Computed values

[HSE06@PBE] ordered In₀.₅Ga₀.₅S₀.₅Se₀.₅ (space group P6̄m2, hexagonal), under biaxial strain of +1.5% in the (0001) plane: computed band gap = 0.96 eV
[HSE06@PBE] SnGe2N4 (space group R3m): computed band gap = 2.12 eV
[PBE0] BC₂N (space group P222₁, orthorhombic), under biaxial strain of -0.8% in the (010) plane: computed band gap = 4.12 eV; vs experiment: unstrained BC2N (phase not stated): band gap = 2.0 eV
[r2SCAN meta-GGA] Si₂SrY₂ (space group P4mm, tetragonal), uniaxially strained by -1% along [001]: computed band gap = 0.22 eV
[r2SCAN meta-GGA] C₄MoSi₃ (space group P3m1, trigonal): computed band gap = 0.00 eV
[r2SCAN meta-GGA] N₂OSi₂ (space group Imm2, orthorhombic): computed band gap = 5.38 eV
[optB86b-vdW] ordered SnSr₀.₅Ca₀.₅Ti₂O₆ (space group I4/mmm, tetragonal): computed band gap = 1.31 eV
[HSE03] ordered ZrPtS₂Te₁.₅Se₀.₅, two-dimensional crystal: computed band gap = 0.00 eV